Simulation summary

1. silicon dangling bond back-bonded to three silicon atoms near the interface of SiO2 with Si(001) (model #3), 0.8 Å into the Si from interface 2, total charge 0, reaction: Si• + H2O → Si-OH + H: RPBE + transition-state theory with a kT/h prefactor (remark: one path at one site in one model; the bonds that change differ from those named; the released atom ends up bonded, not free; an end point may not be fully relaxed; the path dips below its end; the products have a lower arrangement; not checked against measurements) log10(k_rev/s⁻¹) with zero-point energy correction at 125 °C 4.9, log10(k_rev/s⁻¹) with zero-point energy correction at 400 °C 8.4